{"compound": "O-doped Σ5 (001) twist grain boundary of fcc Cu", "system": "1.56 solutes per nm² of boundary", "method": "RPBE", "remark": "the same calculation in r2SCAN missed its lab check", "minimum segregation energy over all sites, relative to the most stable bulk Cu site (negative if bound) [eV]": -0.72}
{"compound": "reaction BC* → B* + C* on Si-terminated C54-TiSi2(111)", "method": "harmonic transition-state theory on RPBE//rev-vdW-DF2", "remark": "the saddle has no imaginary mode on a rigid slab; the surface itself rearranges", "log10 of the forward rate constant in s⁻¹ at 200 °C": -4.5, "log10 of the forward rate constant in s⁻¹ at 300 °C": -1.4, "log10 of the forward rate constant in s⁻¹ at 400 °C": 0.8}
{"compound": "a Ga dangling bond (backed by three N) near the interface of SiO2 on GaN(1-100)", "system": "0.7 Å into the GaN from interface 1, total charge 0, reaction: Ga• + H2 → Ga-H + H", "method": "r²SCAN", "remark": "one path at one site in one model; not checked against measurements", "initial-state energy on the reaction path, measured from the bare neutral dangling bond and isolated H2 [eV]": 0.40, "reaction energy at infinite separation of reactants and products [eV]": 1.31}
{"compound": "gaseous LaO⁺", "system": "singlet, cation of: lanthanum monoxide", "method": "ωB97X-D3(BJ)", "d(La–O) [Å]": 1.856}
{"compound": "HfCp(NMe2)3 adsorbed on bare monoclinic HfO2(-111)", "system": "coverage 0.76 per nm², intact", "method": "r2SCAN+rVV10", "shortest bond from adsorbate C to surface Hf [Å]": 2.79, "shortest bond from adsorbate Hf to surface O [Å]": 2.16, "shortest bond from adsorbate N to surface Hf [Å]": 2.29, "shortest bond from adsorbate H to surface Hf [Å]": 2.29, "maximum change in Hf–N bond length upon adsorption [Å]": 0.293, "maximum change in Hf–C bond length upon adsorption [Å]": 0.065}
{"compound": "(01-12)-oriented InF3 surface", "system": "reaction In(HCOO)3* → In vacancy + In(HCOO)3(g) at a top In atom (originally bonded to 6 F), lateral cell area of 1.17 nm²", "method": "rev-vdW-DF2//r2SCAN+rVV10", "remark": "not checked against measurements; a state may be metastable", "ΔE_des of the etch product [eV]": 3.58}
{"compound": "P21/c HfO2 co-doped with 3.12% Nb on the cation sublattice and 1.56% N on the anion sublattice", "system": "fully relaxed Hf31NbO63N supercell, one special quasi-random structure", "method": "r2SCAN+rVV10", "average Bader charge of Nb [e]": 2.78, "average Bader charge of Hf [e]": 2.72, "average Bader charge of O [e]": -1.36, "average Bader charge of N [e]": -1.62}
{"compound": "Ga2O3 (amorphous)", "system": "H atom (neighbours Ga at 1.57 Å (which has 3 O), Ga at 1.85 Å (4 O); nearest O at 2.31 and 2.39 Å) at interstitial H (charge -1; as H on metal; nearest metals Ga at 1.6 Å, Ga at 1.9 Å, Ga at 2.8 Å, Ga at 2.9 Å and Ga at 2.9 Å)", "method": "r²SCAN", "remark": "such values missed their lab check, which had only other elements; a learned potential made the glass; usually not the lowest form at this charge", "²H C_Q [MHz]": 0.088, "EFG tensor asymmetry": 0.13}
{"compound": "complexation reaction [Zr(OH)4(H2O)2] + HNO2 ⇌ [Zr(NO2)(OH)3(H2O)2] + H2O in aqueous medium", "system": "ligand, in any protonation state: nitrite", "method": "ωB97M-V/C-PCM//B3LYP-D4 with no outer waters", "remark": "not checked against measurements, and ωB97M-V/SMD's mean absolute error on binding constants is 8.1 log units", "log_10 K (25 °C)": 2.4}
{"compound": "electron-attachment-induced cleavage of vapor-phase SeOF2 into neutral SeOF and the atomic fluorine anion", "method": "ωB97M-V//ωB97X-D3(BJ)", "remark": "not checked against measurements", "0 K thermochemical threshold energy [eV]": 0.35}
{"compound": "In-doped wurtzite GaN with In on 8.33% of cation sites", "system": "fully relaxed Ga44In4N48 supercell, one special quasi-random structure", "method": "LDA", "remark": "the same calculation in HSE06 missed its lab check", "theoretical bandgap energy (counting any defect levels) [eV]": 1.82}
{"compound": "IrO2I⁻ formation by electron attachment to gas-phase IrO2I2 with loss of a neutral iodine atom", "method": "PBE0-D3(BJ)//ωB97X-D3(BJ)", "remark": "not checked against measurements", "0 K thermochemical threshold energy [eV]": -1.85}